r2SCAN run on TlBa2KI6 (R3, no. 146) finished: average volume per atom = 53 Å^3/atom
PBEsol run on Ni3Ti5 (P4/mmm, no. 123), on the lattice of Ti5Ir3 finished: near-Fermi-level density of states (DOS, window half-width ≈ 0.2 eV) = 1.142 states/eV per atom
HSE06 run on Ta2HfC2Si (I4mm) finished: average volume per atom = 14 Å^3/atom
PBEsol run on Nb2Mo3Al (R-3m) finished: average volume per atom = 16 Å^3/atom